Simulation summary

- monoclinic HfO$_{2}$ (P2$_{1}$/c, #14), W$_\text{Hf}$–V$_\text{O}$ center, O site with 4 Hf ligands, mean bond length 2.20 Å, net spin moment 2 μB when the charge is +2 and 1 μB when it is +1, metastable geometry at charge +2: r2SCAN meta-GGA (remark: such values missed their lab check) relaxation energy in charge state +2, from the equilibrium geometry of charge state +1 0.98 eV, S$_{HR}$ in charge state +2, from the geometry of charge state +1 36, effective vibrational energy ħΩ of the charge +2 state along the +2/+1 configuration coordinate 22 meV, relaxation energy in charge state +1, from the equilibrium geometry of charge state +2 1.02 eV, S$_{HR}$ in charge state +1, from the geometry of charge state +2 34, effective vibrational energy ħΩ of the charge +1 state along the +2/+1 configuration coordinate 24 meV
- wurtzite AlN (P6$_{3}$mc, #186), Pt$_\text{Al}$, spin state with total moment 1 μB for defect charge -2 and 0 μB for defect charge -3: HSE06 hybrid DFT (remark: such values missed their lab check) relaxation energy in charge state -2, from the equilibrium geometry of charge state -3 0.93 eV, S$_{HR}$ in charge state -2, from the geometry of charge state -3 52, effective vibrational energy ħΩ of the charge -2 state along the -2/-3 configuration coordinate 14 meV, relaxation energy in charge state -3, from the equilibrium geometry of charge state -2 0.94 eV, S$_{HR}$ in charge state -3, from the geometry of charge state -2 44, effective vibrational energy ħΩ of the charge -3 state along the -2/-3 configuration coordinate 18 meV